Mg2Y3In (#164) | PET-MAD-S 1.6 (machine-learned potential) (remark: without LO-TO splitting) | highest-frequency Γ mode without LO–TO splitting 229 cm^-1
L21 YAu2In (110) surface, slab thickness = 9.7 Å | r2SCAN+SOC | surface energy σ 1.04 J/m^2
CaPtGa6 (#123), Co_Pt, 1 out of 4 | r²SCAN | density of states within about 0.4 eV of the Fermi energy 0.289 states/eV per atom
Sn3PtS6Te2 (#8), neutral V_S (site 1 of 4), 24-atom simulation cell | HSE | calculated widest band gap in the vicinity of the Fermi level 0.416 eV | calculated energy gap between occupied and unoccupied states 0.416 eV